Calculated properties

Compound  Symmetry  Method  Calculated band gap [eV]
In3Ga2BP6  P3m1, trigonal  r2SCAN0  1.42